DFT-r2SCAN run on Ti3Cu4Al2 (P-3m1) finished: incompressibility = 140 GPa
DFT-r2SCAN run on Zr2As3Se (P4/nmm) finished: incompressibility = 111 GPa
r2SCAN+U run on BaNpO4 (Pbcm) finished: incompressibility = 102 GPa
DFT-r2SCAN run on ZnNi4O5 (C2/m) finished: incompressibility = 212 GPa
DFT-r2SCAN run on VPd6Au (P4/mmm) finished: incompressibility = 182 GPa
DFT-r2SCAN run on Ag3BiO3 (I4_1) finished: incompressibility = 63 GPa
r2SCAN+U run on KYMnWO6 (P2_1) finished: incompressibility = 117 GPa
DFT-r2SCAN run on RuRh4 (I4/m) finished: incompressibility = 294 GPa
r2SCAN+rVV10 run on HoBiTe3 (R3m) finished: incompressibility = 30 GPa
DFT-r2SCAN run on NbW4 (C2/m) finished: incompressibility = 289 GPa
DFT-r2SCAN run on Tb2NiSi (Amm2) finished: incompressibility = 79 GPa
r2SCAN+rVV10 run on CrP2O7 (P2_1) finished: incompressibility = 70 GPa